bond cleavage in adsorbed Si3H8 yielding SiH3SiHSiH3* + H* on the Mo/Si termination of tetragonal MoSi2(110) was studied in rev-vdW-DF2 (remark: this method missed its lab check; it probably has a faster way to split), where its saddle-point energy with respect to the gaseous reactant equals -2.98 eV.